First-principles data

At the B3LYP-D4/C-PCM level, the second transition state in the aqueous oxidation of the Si-Si bond of Si(NH2)3-SiH3 (a cluster model of silicon-rich nitride) by H2O2 (3 further explicit waters, etchant at 1 mol/L, multistep oxidation; at this point: Si-O forms, Si-Si breaks and O-O breaks) shows an interatomic distance r(Si-Si) for the bond to the departing group of 2.468 angstrom and an imag. freq. (abs. value) of 502 cm^-1.
At the B3LYP-D4/C-PCM level, TS2 of the HF2⁻-mediated Si-Si bond cleavage in water for the silicon model cluster SiF3-SiH2SiH3 (3 further explicit waters, etchant at 1 mol/L, associative path; at this point: Si-F forms and H transfer) shows an interatomic distance r(Si-Si) for the bond to the departing group of 2.361 angstrom, an imag. freq. (abs. value) of 150 cm^-1, an incipient Si–F bond length of 2.368 angstrom and an angle between the forming bond and the leaving-group bond of 78 deg.
According to B3LYP-D4/C-PCM, TS2 for aqueous F⁻ cleavage of the Si-Si bond of Si(SiH3)F2-SiH3 (silicon cluster model) (6 further explicit waters, etchant at 1 mol/L, associative path; at this point: Si-Si breaks) has an interatomic distance r(Si-Si) for the bond to the departing group of 3.488 angstrom and an imag. freq. (abs. value) of 59 cm^-1.
According to B3LYP-D4/C-PCM, the intermediate in the aqueous cleavage of the Si-Si bond of Si(SiH3)(OH)2-SiH3 (a cluster model of silicon) by HF (1 further explicit water, etchant at 1 mol/L, associative path; at this point: adduct) has an interatomic distance r(Si-Si) for the bond to the departing group of 2.352 angstrom, a new-bond length d(Si–F) of 1.780 angstrom and a new bond–leaving group bond angle of 87 deg.
According to B3LYP-D4/C-PCM, the second transition state in the aqueous oxidation of the Si-Si bond of SiF3-SiH2CH3 (a cluster model of carbon-doped silicon) by peracetic acid (3 further explicit waters, etchant at 1 mol/L, multistep oxidation; at this point: Si-O forms, Si-Si breaks, O-O breaks and H transfer) has an interatomic distance r(Si-Si) for the bond to the departing group of 2.427 angstrom and an imag. freq. (abs. value) of 459 cm^-1.
At the B3LYP-D4/C-PCM level, the second intermediate in the aqueous cleavage of the Si-Si bond of Si(SiH3)3-SiH3 (a cluster model of silicon) by OH⁻ with N(CH3)4⁺ (3 further explicit waters, etchant at 1 mol/L, its parts already together, associative path; at this point: with the bond broken and a new group on the center) shows an interatomic distance r(Si-Si) for the bond to the departing group of 4.067 angstrom, a new-bond length d(Si–O) of 1.675 angstrom and a new bond–leaving group bond angle of 47 deg.
At the B3LYP-D4/C-PCM level, the third saddle point in the aqueous-phase reaction of HF2⁻ with the Si-Si bond of Si(SiH3)(OH)2-SiH3 (Si cluster model) (6 further explicit waters, etchant at 1 mol/L, associative path; at this point: H transfer) shows an interatomic distance r(Si-Si) for the bond to the departing group of 4.228 angstrom and an imag. freq. (abs. value) of 769 cm^-1.
At the B3LYP-D4/C-PCM level, the intermediate in the aqueous oxidation of the Si-Si bond of SiH3-SiH3 (a cluster model of silicon) by H2O2 (6 further explicit waters, etchant at 1 mol/L, multistep oxidation; at this point: adduct) shows an interatomic distance r(Si-Si) for the bond to the departing group of 2.363 angstrom, a new-bond length d(Si–O) of 2.025 angstrom and a new bond–leaving group bond angle of 85 deg.
At the B3LYP-D4/C-PCM level, the second transition state in the aqueous oxidation of the Si-Si bond of SiH-Si at a corner of a ten-atom cage cut from silicon and capped with H, as on a (111) face (a cluster model of silicon) by ClO⁻ (3 further explicit waters, etchant at 1 mol/L, multistep oxidation; at this point: Si-O forms, Si-Si breaks and O-Cl breaks) shows an interatomic distance r(Si-Si) for the bond to the departing group of 2.437 angstrom, an imag. freq. (abs. value) of 334 cm^-1, an incipient Si–O bond length of 2.632 angstrom and an angle between the forming bond and the leaving-group bond of 42 deg.
According to B3LYP-D4/C-PCM, the third transition state in the aqueous cleavage of the Si-Si bond of SiH3-SiH3 (a cluster model of silicon) by OH⁻ (no further explicit waters, etchant at 1 mol/L, associative path; at this point: H transfer) has an interatomic distance r(Si-Si) for the bond to the departing group of 4.051 angstrom and an imag. freq. (abs. value) of 1169 cm^-1.